Calculated properties

a-InGaZnO (In:Ga:Zn = 4:2:3), random O atom, defect-free by r2SCAN with half a core hole (remark: such values missed their lab check; a learned potential made the glass) => photon energy at which the O K-edge absorption cross-section rises to 0.25 Mb (mean of 32 sites, 1 eV broadening, calibrated on the experimental ZnO peak) 531.76 eV, O K-edge XAS leading-edge position at a cross section of 0.25 Mb, minimum over 32 absorbing sites, with 1 eV broadening and energies calibrated to the measured ZnO peak 530.92 eV, highest O K-edge XAS onset energy among 32 sites (at a cross section of 0.25 Mb, broadened by 1 eV, aligned to the experimental ZnO peak) 532.88 eV, SD (1σ) of the O K-edge XANES onset energy over 32 sites 0.57 eV, mean O K-edge NEXAFS onset of the 3 sites having 2 In, 1 Ga and 1 Zn as bonded neighbours (threshold of 0.25 Mb, spectra broadened by 1 eV and calibrated to the experimental peak of ZnO) 531.90 eV, onset energy of oxygen K-shell absorption (0.25 Mb crossing, 1 eV spectral broadening, calibrated with the measured ZnO peak, average of the 3 atoms with bonds to 2 In and 1 Zn) 531.33 eV
amorphous InGaZnO4, O atom (neighbours Ga at 1.80 Å (which has 4 O), Zn at 1.87 Å (4 O), In at 2.20 Å (6 O); 3.53 Å from the defect) at an O vacancy (charge 0; the missing O was bonded to 1 Ga and 2 Zn; nearest metals Zn at 1.8 Å, Zn at 2.4 Å, Ga at 3.5 Å, Zn at 3.6 Å and Zn at 3.6 Å), 1 eV broadening, energy scale calibrated to ZnO's measured peak by r2SCAN with half a core hole (remark: such values missed their lab check; a learned potential made the glass; it may ionize in a larger cell; includes a lasting rearrangement of the glass) => X-ray absorption onset E_onset at the O K edge (0.25 Mb criterion) 531.91 eV, O K-edge absorption centroid position in the 528–548 eV window 538.98 eV, E_peak (O K-edge XAS, peak 1 of 2) 535.6 eV, energy of the 2nd of 2 maxima in the oxygen K-edge X-ray absorption spectrum 538.7 eV